DFT results

Within HSE06+BSE, HfSiO4 (space group I41/amd) (+1% biaxial strain in the (001) plane, other dimensions held) is found to have an energy of the lowest bright exciton of 6.449 eV and a refractive index at 589 nm with excitons of 2.019.